Computed values

* CuSn6Sr in P4/mmm, no. 123: r2SCAN ω_p 4.97 eV, rms Fermi velocity ⟨v_F²⟩^(1/2) 8.12 ×10⁵ m/s, product of resistivity and mean free path 17.4 ×10⁻¹⁶ Ω m², smallest intraband plasma frequency 4.92 eV, largest intraband plasma frequency 5.08 eV, ρ_0λ along the best axis 15.9 ×10⁻¹⁶ Ω m²
* InPtYb in P-62m, no. 189: r2SCAN ω_p 2.83 eV, rms Fermi velocity ⟨v_F²⟩^(1/2) 2.72 ×10⁵ m/s, product of resistivity and mean free path 18.9 ×10⁻¹⁶ Ω m², smallest intraband plasma frequency 2.52 eV, largest intraband plasma frequency 3.38 eV, ρ_0λ along the best axis 14.8 ×10⁻¹⁶ Ω m²
* IrRh2V3 in Ima2, no. 46: r2SCAN ω_p 2.85 eV, rms Fermi velocity ⟨v_F²⟩^(1/2) 2.96 ×10⁵ m/s, product of resistivity and mean free path 19.8 ×10⁻¹⁶ Ω m², smallest intraband plasma frequency 2.31 eV, largest intraband plasma frequency 3.57 eV, ρ_0λ along the best axis 12.5 ×10⁻¹⁶ Ω m²
* Ba2GaPd6Sn in C2/m, no. 12: r2SCAN ω_p 3.03 eV, rms Fermi velocity ⟨v_F²⟩^(1/2) 4.67 ×10⁵ m/s, product of resistivity and mean free path 27.6 ×10⁻¹⁶ Ω m², smallest intraband plasma frequency 2.65 eV, largest intraband plasma frequency 3.31 eV, ρ_0λ along the best axis 23.8 ×10⁻¹⁶ Ω m²
* Au2Bi3 in C2/c: r2SCAN+rVV10 ω_p 4.73 eV, rms Fermi velocity ⟨v_F²⟩^(1/2) 7.42 ×10⁵ m/s, product of resistivity and mean free path 17.8 ×10⁻¹⁶ Ω m², smallest intraband plasma frequency 4.36 eV, largest intraband plasma frequency 5.33 eV, ρ_0λ along the best axis 14.4 ×10⁻¹⁶ Ω m²
* AlO2Pt in P63/mmc, no. 194: r2SCAN ω_p 4.89 eV, rms Fermi velocity ⟨v_F²⟩^(1/2) 8.47 ×10⁵ m/s, product of resistivity and mean free path 19.6 ×10⁻¹⁶ Ω m², smallest intraband plasma frequency 0.50 eV, largest intraband plasma frequency 5.98 eV, ρ_0λ along the best axis 13.1 ×10⁻¹⁶ Ω m²
* CaRuSi in P4/nmm, no. 129: r2SCAN ω_p 2.43 eV, rms Fermi velocity ⟨v_F²⟩^(1/2) 3.73 ×10⁵ m/s, product of resistivity and mean free path 32.9 ×10⁻¹⁶ Ω m², smallest intraband plasma frequency 1.45 eV, largest intraband plasma frequency 2.79 eV, ρ_0λ along the best axis 25.9 ×10⁻¹⁶ Ω m²
* Ga2LaMgPd in Imm2, no. 44: r2SCAN ω_p 4.40 eV, rms Fermi velocity ⟨v_F²⟩^(1/2) 5.92 ×10⁵ m/s, product of resistivity and mean free path 15.6 ×10⁻¹⁶ Ω m², smallest intraband plasma frequency 4.30 eV, largest intraband plasma frequency 4.47 eV, ρ_0λ along the best axis 14.8 ×10⁻¹⁶ Ω m²